[r2SCAN+rVV10] (101) surface of α-cristobalite SiO₂ with 4.9 Q³ silanols/nm², band of the bend of OH bonded to Si (mixed with the Si-O stretch of OH bonded to Si; motion of the slab's own bonds; 5 modes per cell) at the reacting site after the step Zr-O-H* + HfCl4 → Zr-O-HfCl3* + HCl (earlier: ZrCl4 binds at O-H and loses Cl as HCl, then H2O replaces the grafted group's Cl with OH, releasing HCl (three times)), 1.6 nm² per periodic cell (remark: not checked against measurements; the product may have lower forms): infrared intensity I_⊥ (per cell, field perpendicular to the surface plane) = 300 km/mol